BiInO4 in Cmmm by r2SCAN meta-GGA => reflectance at 450 nm 19 %, reflectance at 550 nm 18 %, reflectance at 633 nm 19 %, reflectance at 650 nm 19 %